Simulation summary

We ran PBE on a neutral Ta vacancy (12-fold site) in Ta5As4 (I4/m) (27-atom cell, As-rich) (remark: doubtful: it includes the strain energy of another functional's geometry) and found that its formation energy is 1.81 eV.
We ran MS2 on the (010) surface of GeSiO4 (Cmmm) (12.3 Å film) (remark: doubtful: it includes the strain energy of another functional's geometry) and found that its surface energy is 1.16 J/m².
When orthorhombic HfTiS4 (P21212) is calculated with WC, the formation energy is -1.47 eV per atom.
When the neutral V(Sb) defect in rhombohedral Sb2Se3 (in the selenium-rich limit, using a cell of 35 atoms) is calculated with r2SCAN+D4 (remark: doubtful: it includes the strain energy of another functional's geometry), the formation energy is 0.77 eV.